Compound & Space group & Case & Method & Remark & Result \\
\hline
MeCp-covered Pt(111) & - & 1.69 nm² surface supercell & rev-vdW-DF2 & not checked against measurements & mean formation energy per adsorbate at 0.6 per nm², against CH4(g) and H2(g) 4.28 eV; mean formation energy per adsorbate at 1.2 per nm², against CH4(g) and H2(g) 4.44 eV; mean formation energy per adsorbate at 1.8 per nm², against CH4(g) and H2(g) 4.49 eV; mean formation energy per adsorbate at 2.4 per nm², against CH4(g) and H2(g) 4.60 eV; mean formation energy per adsorbate at 3.0 per nm², against CH4(g) and H2(g) 5.13 eV; mean formation energy per adsorbate at 4.1 per nm², against CH4(g) and H2(g) 5.82 eV \\
amorphous Al2O3 with 7.2 F per nm² & - & ligand transfer F* + AlCl(CH3)2 → CH3* + AlFCl(CH3), which hands CH3 to a top Al atom (originally bonded to 2 O and 2 F), 1.11 nm² cell & HSE06-D3(BJ)//r2SCAN+rVV10 & not checked against measurements; one patch of a glass that a learned potential made; the surface is metastable, as it has a lower form & initial-state adsorption energy E_ads (negative values indicate binding) -2.03 eV; E_rxn, isolated reactants to isolated products -0.13 eV; reaction energy to the adsorbed products, referenced to the separated reactants, excluding desorption -1.48 eV; product desorption energy 1.35 eV \\
Si(110), with one H on each top Si atom & - & reaction Si-H* + SiCl4 → Si-Cl* + SiHCl3, 1.25 nm² cell & r2SCAN+rVV10 & - & Si–Cl separation at the saddle point for the bond that forms 2.57 angstrom; Si–H separation at the saddle point for the bond that forms 1.68 angstrom; dTS(Si–H) of the bond cleaved in the reaction 1.69 angstrom; dTS(Si–Cl) of the bond cleaved in the reaction 2.17 angstrom; lower bound on the imaginary frequency of the transition state 158 1/cm; ZPE correction to ETS (reference: separated reactants) 0.01 eV \\
fluorite-type PtAl2 & Fm-3m & - & r2SCAN + spin-orbit coupling & not checked against measurements & square of the Drude plasma energy, (ħω_p)² 59.4 eV² \\
epitaxial Pb strained to the in-plane lattice of Mg(0001) & - & - & RPBE & the same calculation in r2SCAN+rVV10 missed its lab check on wetting & incremental formation energy per atom of layer 1 vs. unstrained bulk metal (negative values indicate wetting) -0.05 eV; change in surface energy on adding the first monolayer, relative to the bulk metal -0.08 J m⁻²; average energy per atom to desorb the whole first monolayer as free atoms 2.55 eV; ΔE_bury per atom (first ML beneath one substrate layer) 0.20 eV \\
Ga DB backed by three N atoms near the interface of SiO2 with the polar faces of Al0.25Ga0.75N & - & in Al0.25Ga0.75N, 0.5 Å from the metal-polar Al0.25Ga0.75N(0001)/SiO2 interface (no. 1) & TASK & one site in one model; shallow levels aren't counted & energetically favoured charge state with EF at the top of the Al0.25Ga0.75N valence band 1 e; stable defect charge state at EF = EC of Al0.25Ga0.75N -1 e \\
gaseous Ta(OMe)2 & - & name: dimethoxotantalum & PBE0-D3(BJ)//ωB97X-D3(BJ) & not checked against measurements; a ground state's spin is unsure & ionization energy without geometry relaxation 6.60 eV; adiabatic ionization potential 6.39 eV; electron affinity at the fixed neutral geometry 0.34 eV; adiabatic EA 0.42 eV; first VDE of the corresponding monoanion 0.43 eV \\
the gas-phase reaction TeCl(OiPr) → TeCl + OiPr & - & - & r2SCAN-D4//PBE0-D3(BJ) & not checked against measurements; spin-orbit coupling is treated only roughly & BDE at 298 K 212.4 kJ/mol \\
reaction N2* → 2 N* on Al-terminated θ-CuAl2(001) & - & - & harmonic transition-state theory on RPBE//rev-vdW-DF2 & - & log10 of the reverse rate constant in s⁻¹ at 300 °C, per site at unit coverages -15.9; log10 of the reactive uptake coefficient per gas-surface collision at T = 300 °C -12.9 \\
BaCuSn2 & Cmcm & r2SCAN structure, axes c < a < b & HSE & - & ρ₀λ product along a (constant mean free path approximation) 15.8 ×10⁻¹⁶ Ω m²; ρ₀λ product along b (constant mean free path approximation) 45.5 ×10⁻¹⁶ Ω m²; product of bulk resistivity and electron mean free path for current along c, with constant mean free path 14.5 ×10⁻¹⁶ Ω m²; ρ·λ (constant-MFP model, with ρ taken as 3/Tr σ) 19.5 ×10⁻¹⁶ Ω m² \\
β-phase Ga2O3 (C2/m) doped on Ga sites to Hf/(Hf + Ga) = 2.5 at.% (9.5×10²⁰ Hf atoms/cm³) & - & neutral dopant in a periodic supercell, site coordinated by 6 O, undoped r2SCAN lattice parameters, without SOC & r²SCAN & the same calculation in HSE06 missed its lab check & band-filling shift of the absorption edge for as many electrons in the rigid bands of the dopant-free host 1.048 eV; rigid-band electron optical effective mass of the undoped host at equal carrier density 0.426 m_e; bare plasma frequency ωp of the pristine host under rigid-band n-type doping to the same carrier density 1.76 eV \\
4H-silicon carbide & P63mc & Sc at the C position, Wyckoff 2b site, 4-fold coordinated by Si, mean neighbour distance 1.88 Å & DD-RSH-CAM & a lower state may be missing; a charge may not be stable; this method missed its lab check on levels & PL band width W(300 K) for hole capture by the -1 state 0.40 eV \\
polar orthorhombic (Pca21) HfO2 with Al on 12.5% of the cation sites, Ce on 6.25% of the cation sites and compensating vacancies on 3.12% of the O sites & - & stress-free, one quasi-random Hf26Al4Ce2O62 cell, single domain, axis 1 the long one and 3 along the polarization as counted from fluorite & r2SCAN+rVV10 & not checked against measurements & elastic stiffness C11 331 GPa; elastic stiffness C22 354 GPa; elastic stiffness C33 349 GPa; elastic stiffness C23 114 GPa; elastic stiffness C13 96 GPa; elastic stiffness C12 125 GPa \\
chlorinated m-HfO2(-111) with 9.2 Cl/nm² & - & ligand transfer Cl* + Zn(C2H5)2 → C2H5* + ZnCl(C2H5), which hands C2H5 to a top Hf atom (originally bonded to 4 O and 3 Cl), surface unit cell of 1.31 nm² & r2SCAN+rVV10 & includes the strain of a crowded layer; the saddle covers only part of the step & ΔZPE of activation from the adsorbed state 0.01 eV; change in zero-point energy from the separated reactants to the transition state 0.04 eV \\
O/IrAl(110) adlayer system with atomic O on the mixed Al/Ir termination & - & 1.02 nm² surface supercell & rev-vdW-DF2 & the surface itself rearranges & work function at an adsorbate density of 8.8 nm⁻² 5.79 eV; average net Bader charge on each adsorbate at 8.8 nm^-2 -1.43 e; work function at an adsorbate density of 9.8 nm⁻² 5.82 eV; average net Bader charge on each adsorbate at 9.8 nm^-2 -1.38 e; work function at an adsorbate density of 11.7 nm⁻² 5.65 eV; average net Bader charge on each adsorbate at 11.7 nm^-2 -1.37 e \\
CH2NH/Ru(10-15) adsorption system & - & - & rev-vdW-DF2 & - & minimum adsorbate–surface C–Ru distance 2.15 angstrom; minimum adsorbate–surface N–Ru distance 2.08 angstrom; longest C–H bond in the adsorbed species 1.10 angstrom; C-N bond length of the adsorbed species 1.39 angstrom; N-H bond length of the adsorbed species 1.02 angstrom \\
amorphous oxide with a metal composition of In:Ga:Zn = 1:3:2 & - & Ga atom (neighbours O at 1.83, 1.84 and 1.84 Å; H at 1.57 Å; nearest metal Ga at 3.07 Å; 1.57 Å from the defect) at an O vacancy holding two H (charge +2; as one H on metal and a hydroxyl; the missing O was bonded to 2 Ga and 1 Zn; nearest metals Ga at 1.7 Å, Zn at 1.9 Å, Ga at 2.5 Å, Ga at 3.1 Å and In at 3.5 Å) & HSE06 on r2SCAN geometries & such values missed their lab check; a learned potential made the glass & ⁷¹Ga quadrupolar coupling constant C_Q -12.3 MHz; EFG asymmetry parameter η 0.56 \\
monolayer NbOBr2 (NbOI2 type) & - & at +2% biaxial strain, in a form with the cell's two metals shifted opposite ways, on the polar form's lattice & GGA-PBEsol & not checked against measurements & energy relative to the polar phase 11.66 meV per 8-atom cell \\
cristobalite-like germanium diselenide & I-42d & F interstitial & DD-RSH-CAM & a lower state may be missing; this method missed its lab check & (1+/1-) CTL above the VBM 1.28 eV; (1+/1-) CTL below the CBM 1.60 eV \\
Ge DB backed by three Ge atoms near the Ge(001)/SiO2 interface & - & 0.7 Å into the Ge from interface 1, total charge 0, reaction: Ge• + HF → Ge-F + H & HISS + transition-state theory with a kT/h prefactor & one path at one site in one model; the released atom ends up bonded, not free; an end point may not be fully relaxed; not checked against measurements & base-10 logarithm of the zero-point-corrected forward rate in s⁻¹ at 125 °C -9.9; base-10 logarithm of the zero-point-corrected forward rate in s⁻¹ at 400 °C -0.4; log10 k_−1 (k_−1 in s⁻¹, reverse step, ZPE-corrected) at 125 °C -3.0; log10 k_−1 (k_−1 in s⁻¹, reverse step, ZPE-corrected) at 400 °C 3.7 \\
the aqueous half-reaction [MoOF2(OH)(H2O)2] + H⁺ + e⁻ ⇌ [MoF2(OH)2(H2O)2] & - & - & LC-ωPBE-D3(BJ)/SMD//B3LYP-D4 with no outer waters & the same calculation in ωB97M-V/SMD missed its lab check; the method's mean absolute error on like measurements is 0.44 V; a structure keeps a stray imaginary mode & E°_red (vs. SHE) -0.07 V \\
Gd-substituted wurtzite AlN (25% cation-site substitution) & - & 0 GPa, Al36Gd12N48 quasirandom supercell, single configuration, one polar domain & r2SCAN+rVV10 & not checked against measurements & piezoelectric tensor component e33 1.70 C/m2; piezoelectric tensor component e31 -0.72 C/m2; piezoelectric tensor component e15 -0.45 C/m2; e31,f -1.44 C/m2 \\
gaseous Co(OMe)2 & - & name: dimethoxocobalt & r2SCAN-D4//ωB97X-D3(BJ) & not checked against measurements; an electronic state is unsure & first VDE of the corresponding monoanion 1.61 eV \\
the reaction CF3* → CF2* + F* on Mo(110) & - & - & optB88-vdW//rev-vdW-DF2 & the same calculation in rev-vdW-DF2 missed its lab check; further bonds break past the saddle & forward barrier Ea,fwd, referenced to the adsorbed reactant 0.07 eV \\